- amorphous SiO2 with 4.1 OH per nm², band of the Si-O stretch of OH bonded to Si (mixed with the motion of the slab's own bonds; the higher in wavenumber of 2 such; 2 modes per cell) at the reacting site after the step O-H* + SiMe3(NMe2) → O-SiMe2(NMe2)* + CH4, 1.5 nm² cell: rev-vdW-DF2 (remark: not checked against measurements; one small patch, and a learned potential made the glass; the product may have lower forms) infrared intensity (per cell, field normal to the surface) 110 km/mol
- adsorbate-free Si(001)-(2x1), band of the wag of PH2 bonded to Si (one mode per cell) at the reacting site after the step PH3(g) → PH2* + H* (at the two atoms of one dimer (bare Si and bare Si)), slab model with a cell area of 2.4 nm²: rev-vdW-DF2 (remark: not checked against measurements; the product may have lower forms) infrared intensity (per cell, field normal to the surface) 1.5 km/mol
- β-Si₃N₄(0001) with 6.0 NH₂/nm² and 6.0 NH/nm², band of the scissor of NH2 bonded to two Si (one mode per cell) at the reacting site before the step N-MoCl4* + NH3 → N-MoCl3(NH2)* + HCl (earlier: MoCl5 binds at N-H and loses Cl as HCl; one surface proton had also moved), slab model with a cell area of 1.5 nm²: rev-vdW-DF2 (remark: not checked against measurements) infrared intensity (per cell, field normal to the surface) 20 km/mol
- AlN(101̄0) surface with each top-layer Al capped by one NH₂ and each top-layer N by one H, band of the symmetric C-H stretch of CH3 bonded to N (5 modes per cell) at the reacting site after the step N-H* + Hf(NMe2)4 → N-Hf(NMe2)3* + HNMe2, slab model with a cell area of 0.9 nm²: r2SCAN+rVV10 (remark: not checked against measurements; noisy force constants; the product may have lower forms) infrared intensity (per cell, field normal to the surface) 78 km/mol
- OH-covered monoclinic HfO₂(1̄11) (2.3 terminal OH nm⁻², 2.3 bridging OH nm⁻²), band of the bend of OH bonded to two Hf (the lower in wavenumber of 2 such; one mode per cell) at the reacting site after the step O-H* + SiMe2(NMe2)2 → O-SiMe2(NMe2)* + HNMe2, slab model with a cell area of 1.3 nm²: PBEsol (remark: not checked against measurements; the product may have lower forms; rough, from few k-points) infrared intensity (per cell, summed over both in-plane directions) 17 km/mol